vacancy-ordered double perovskite rubidium hexabromotellurate(IV) (space group Fm3̄m, no. 225)
functional: PBE
magnetic moment: 0.00 μB per atom

intermetallic LaNi (space group Cmcm, no. 63)
functional: PBE
magnetic moment: 0.00 μB per atom

BrCl (bromine(I) chloride) (space group Cmcm, no. 63)
functional: r2SCAN+D4
magnetic moment: 0.00 μB per atom

cesium lithium chloride (CsLiCl₂) (space group P4/nmm, no. 129)
functional: r2SCAN+rVV10
magnetic moment: 0.00 μB per atom

intermetallic BaSn (space group Cmcm, no. 63)
functional: PBE
magnetic moment: 0.00 μB per atom

lanthanum palladium sulfide (LaPd₃S₄) (space group Pm3̄n, no. 223)
functional: PBE
magnetic moment: 0.00 μB per atom

strontium beryllium oxide (SrBe₉O₁₀) (space group R3, no. 146)
functional: r²SCAN
magnetic moment: 0.00 μB per atom

SiI3 (space group R-3)
functional: rev-vdW-DF2
magnetic moment: 0.00 μB per atom